r²SCAN+rVV10 predicts that the reaction Ge-Ge + H2O → Ge-OH + H-Ge of one molecule with one Ge-Ge bond in GeSe in the amorphous state (at one 2.47 Å bond picked as typical, with the attacked Ge bonded to 2 Se and 2 Ge, and the leaving Ge to 2 Se and 2 Ge at angles of 91°, 102° and 151° to the bond, with the molecule beside it, before it reacts) (remark: a learned potential made the glass) has an attacked-Ge Bader charge of 0.53 e, a net atomic charge of the leaving Ge from Bader analysis of 0.52 e, a QTAIM charge of the molecule's O atom of -1.27 e and a net atomic charge of the transferred H from Bader analysis of 0.61 e.
r²SCAN+rVV10 gives the reaction Ge-S + HBr → Ge-Br + H-S of one molecule with one Ge-S bond in amorphous GeS2 (at one 2.35 Å bond picked for a low transition state, with the attacked Ge bonded to 2 S, and the leaving S to 2 Ge at an angle of 83° to the bond, in the product) (remark: a learned potential made the glass) an attacked-Ge Bader charge of 0.90 e, a net atomic charge of the leaving S from Bader analysis of -0.34 e, a QTAIM charge of the molecule's Br atom of -0.50 e and a net atomic charge of the transferred H from Bader analysis of 0.02 e.
r²SCAN+rVV10 predicts that the reaction Ge-Se + HBr → Ge-Br + H-Se of one molecule with one Ge-Se bond in amorphous GeSe2 (at one 2.51 Å bond picked as typical, with the attacked Ge bonded to 3 Se and 1 Ge, and the leaving Se to 3 Ge at angles of 105° and 111° to the bond, in the product) (remark: a learned potential made the glass) has an attacked-Ge Bader charge of 0.82 e, a net atomic charge of the leaving Se from Bader analysis of -0.29 e, a QTAIM charge of the molecule's Br atom of -0.45 e and a net atomic charge of the transferred H from Bader analysis of 0.04 e.